monoclinic HfO2 [P21/c], interstitial H next to interstitial N, net spin 0 μB at charge 0 and 1 μB at charge -1
functional: DD-r2SCAN + one-dimensional multiphonon theory with HSE06 coupling
remark: a lower electronic state was found; one charge is never the lowest (negative U); from an extrapolated curve; other routes probably dominate; such values missed their lab check badly, and real capture can be far faster
direct multiphonon capture cross-section at 300 K (electron capture at charge 0): 1.4e-20 cm²

beta-Si3N4, boron-on-silicon substitution (B_Si), net spin moment: 1 μB for charge 0, 0 μB for charge -1
functional: DD-r2SCAN + one-dimensional multiphonon theory with HSE06 coupling
remark: from an extrapolated curve; near or past the s-wave limit, so it only shows fast capture; such values missed their lab check badly, and real capture can be far faster
direct multiphonon capture cross-section at 300 K (hole capture at charge -1): 7.5e-14 cm²